First-principles data

| Compound | Space group | System | Functional | Remark | Result |
|---|---|---|---|---|---|
| gaseous Ga(OEt)3 | - | name: triethoxogallium | ωB97M-V without VV10//ωB97X-D3(BJ) | not checked against measurements | isotropic static electronic polarizability 16.9 Å^3 |
| titanium disilicide | Fddd | C interstitial migration, a shortest, b intermediate, c longest | r2SCAN | not checked against measurements | [100] migration barrier ΔE_mig without zero-point vibrational energy (ZPVE) 1.02 eV; ZPE-corrected diffusion barrier along [100] 0.99 eV |
| α-beryllium monoxide | - | Y-for-Be substitution | r2SCAN with HSE06 band edges | the carriers may be the host's own; such peaks were too low in GaN; this method missed its lab check on levels | Eem (radiative h⁺ capture, initial charge 0) 6.71 eV |
| the gas-phase reaction Zr(CH3)2Cp2 → Zr(CH3)Cp2 + CH3 | - | - | ωB97M-V//PBE0-D3(BJ) | not checked against measurements | ΔH_rxn at 298 K 261.9 kJ mol⁻¹ |
| first transition state in the aqueous cleavage of the Sb-O bond of Sb(OH)2-OSb(OH)2 (a cluster model of the native oxide of a III-V compound of Sb) by F⁻ | - | 3 further explicit waters, etchant at 1 mol/L, associative path; at this point: Sb-F forms | B3LYP-D4/C-PCM | - | length of the Sb–O bond to the leaving group 2.008 Å; modulus of the imaginary frequency ωi 62 cm^-1; interatomic distance r(Sb-F) for the developing bond 2.986 Å; ∠(incoming group···central atom–leaving group) 87 deg |
| zinc-blende Si0.5Ge0.5 | - | C interstitial, an ordered alloy, charge +1, spin 1/2, about C2v symmetry, nucleus: Si with 4 Ge at 2.38 to 2.40 Å, 5.39 Å from the atom with the most spin, mean of 4 alike | HSE06 | sensitive to the k-mesh; rough, as it's sensitive to the k-mesh; the isotropic part lacks core polarization | ²⁹Si principal hyperfine coupling constant (smallest in magnitude) -6.76 MHz; ²⁹Si principal hyperfine coupling constant (intermediate in magnitude) -7.20 MHz; silicon-29 hyperfine interaction along the principal axis of strongest coupling -12.0 MHz |
| electron-impact cracking of CHFBrI gas to CHFBr⁺ + I + 2e⁻ | - | - | CCSD(T)//ωB97X-D3(BJ) | - | 0 K thermochemical limit for the reaction 10.36 eV |
| boron nitride | F-43m | vacancy–H complex (V_B–H_i), charge state 0, C_3v symmetry | r2SCAN | - | length of the defect's H-N bond 1.021 Å; H···N distance from the defect H atom to the nearest acceptor it points toward 2.011 Å; total spin magnetic moment 2 μ_B |
| α-cristobalite SiO2(101) surface with 4.9 single silanol groups per nm² | - | O atom (in C2H6InO3; bonded to C and O) of the adsorbed product of the step O-InMe2* + O3 → O-InMe(CH2-OOOH)* (earlier: InMe3 binds at O-H and loses Me as CH4), adsorbed at an areal density of 0.61/nm² | r2SCAN+rVV10 | the product may have lower forms | oxygen–carbon bond length 1.43 Å; length of the O–O bond 1.44 Å; vertical distance above the highest heavy atom of the adsorbate-free surface 2.6 Å |
| amorphous HfO2 with 6.7 OH per nm² | - | reaction O-H* + HfCp2Me2 → O-Hf(C5H5)Me2* + CpH (HfCp2Me2 = bis(cyclopentadienyl)dimethylhafnium) at a full inhibitor layer of acetylacetone (enol) (bound by Hacac + OH* → C5H7O2* + H2O; 3.3 per nm²), less one molecule per cell,, 1.19 nm² cell, gas at 10 Pa | transition-state theory on ωB97M-V//r2SCAN+rVV10 | not checked against measurements; from a constrained structure, not a true saddle; one patch of a glass that a learned potential made; the final products' energy is unknown; with estimated vibrations | log10(r_net / s⁻¹) per site at 150 °C, competing reactions neglected -46.5; log10(r_net / s⁻¹) per site at 250 °C, competing reactions neglected -38.2; log10(r_net / s⁻¹) per site at 350 °C, competing reactions neglected -32.4 |
| zirconium trialuminide | Pm-3m | C interstitial | LAK + defect scattering theory | not checked against measurements | specific residual resistivity (dilute limit) 10.3 μΩ cm per at.% |
| gas-phase ion-pair formation e⁻ + SeMe(CF3) → SeMe⁺ + CF3⁻ + e⁻ | - | - | ωB97M-V//ωB97X-D3(BJ) | not checked against measurements | 0 K thermochemical limit for the reaction 9.79 eV |
| amorphous mixed oxide of indium, gallium and zinc in the atomic proportions 1:3:6 | - | Zn atom (neighbours O at 1.98, 2.00 and 2.05 Å; H at 1.62 Å; nearest metal Zn at 3.00 Å; 1.62 Å from the defect) at an O vacancy holding one H (charge -1; as H on metal; the missing O was bonded to 1 Ga and 2 Zn; nearest metals Ga at 1.5 Å, Zn at 1.7 Å, Zn at 1.8 Å, Zn at 2.7 Å and Ga at 3.3 Å) | r2SCAN | not checked against measurements; a learned potential made the glass; metals trap two of the electrons, and in HSE06 such forms are almost never as stable as charge +1; without the cell's charged background, about 0.2 eV higher per unit of positive charge; with the core hole its sign may differ | Zn 1s binding energy shift without final-state effects, relative to the Zn average in the defect-free film 0.26 eV; Zn 1s BE shift (initial state only, same atom, defective minus pristine) -0.35 eV |
| gas-phase dissociation MgCpH → MgCp + H | - | - | r2SCAN-D4//ωB97X-D3(BJ) | not checked against measurements | bond dissociation energy (BDE) at 0 K 2.90 eV |
| bare RuAl(110) surface | - | Sn atom (in Cl2Sn; bonded to 2 Cl, and to Ru of the surface) of reacted SnCl4 (split into Cl2Sn (on Ru) and 2 × Cl (on Al and Ru)), adsorbed at an areal density of 1.00/nm² | RPBE ΔSCF on r2SCAN+rVV10 geometries | its lab check passed, but had no case like this; its calibration, in a metal, may not carry over; other products may be lower | Sn 3d5/2 core-level binding energy (CLBE, Fermi-level reference, aligned to one measured peak) 485.54 eV |
| Rh | Fm-3m | free-standing 0.38 nm thick (100) film, 2 atomic layers, 300 K, current along [001] | r2SCAN | not checked against measurements; magnetic here, unlike the bulk, perhaps spuriously; functionals differ widely on its moments | ballistic Landauer conductance per unit width at μ − EF = -0.2 eV 8.88 G₀/nm; ballistic Landauer conductance per unit width at μ − EF = -0.1 eV 8.97 G₀/nm; ballistic Landauer conductance per unit width at μ − EF = +0.1 eV 10.4 G₀/nm; ballistic Landauer conductance per unit width at μ − EF = +0.2 eV 10.7 G₀/nm |
| (La, Mo) co-doped monoclinic HfO2 (P21/c) with 6.25% La and 3.12% Mo on the cation sites | - | stress-free, Hf29La2MoO64 SQS supercell, one configuration | r2SCAN+rVV10 | not checked against measurements | bulk modulus K (VRH) 159 GPa; polycrystalline shear modulus in the Hill approximation 90 GPa |
| CoAl(110)/wz-AlN(0001)/CoAl(110) stack in short circuit | - | 8 cation layers, CsCl-type CoAl pseudomorphic to the film, single ferroelectric domain, abrupt junctions | r2SCAN+rVV10 | not checked against measurements | normal component of the electric field within the film (negative if directed against the polarisation) 3.2 MV/cm |
| interstitial Mo inside the layer in free-standing monolayer MoS2 (2H) under 2% biaxial tension | - | - | dielectric-dependent range-separated hybrid r2SCAN | a charge is only barely stable; such values missed their lab check | (-1/0) thermodynamic transition level above the valence band edge 2.22 eV; (-1/0) thermodynamic transition level below the conduction band edge 0.02 eV; ε(0/-1) − E_vac -4.29 eV |
| trimolybdenum silicide | Pm-3n | H interstitial, another low-lying configuration, hydrogen surrounded by 3 molybdenum and 1 silicon atoms, 1.75 Å from the nearest silicon position in the pristine host | r2SCAN | - | energy quantum of the softest of the three localised hydrogen vibrations with the host held fixed 91 meV; second-lowest of the three local vibrational mode energies of H (host atoms fixed) 179 meV; highest H vibrational frequency ħω in the rigid-lattice approximation 179 meV |
| wurtzite AlN co-doped with Ca (16.7% of cation sites) and Si (16.7% of cation sites) | - | stress-free, Al32Ca8Si8N48 SQS supercell, one configuration | r2SCAN+rVV10 | - | mean Z*⊥(N), perpendicular to c -2.61 e; mean Born effective charge of nitrogen parallel to the c axis -2.70 e |
| α-trisilicon tetranitride | P31c | Ti-for-Si substitution, 6c site, 4 N neighbors, mean distance 1.74 Å, chemical potentials giving the lowest formation energy: Δμ(Ti) = -2.87 eV, Δμ(Si) = -1.6 eV (elemental references) | r2SCAN with HSE06 band edges | not checked against measurements | E_form at the VBM (q = 0) 1.24 eV; E_form at the VBM (q = -1) 5.42 eV; E_form at the VBM (q = -2) 11.05 eV; E_form (EF at midgap) 1.24 eV |
| Mg-doped polar orthorhombic Hf0.5Zr0.5O2 (Pca2₁) with Mg on 3.12% of cation sites and charge-compensating vacancies on 1.56% of O sites | - | (111) film biaxially strained by -3%, one Zr16Hf15MgO63 SQS, P reversal in 32 f.u., lowest path found, path unconstrained | r2SCAN+rVV10 | - | volume per cation at the transition state 32.80 Å^3; calculated band gap Eg (at the transition state) 4.20 eV |
| wurtzite Al0.67Sc0.33N with Hf on 6.25% of the cation sites and compensating vacancies on 2.08% of the cation sites | - | stress-free, one quasi-random Al28Sc16Hf3N48 cell, single domain | r2SCAN | not checked against measurements | elastic modulus C11 287 GPa; elastic modulus C12 147 GPa; elastic modulus C13 128 GPa; elastic modulus C33 193 GPa; elastic modulus C44 102 GPa |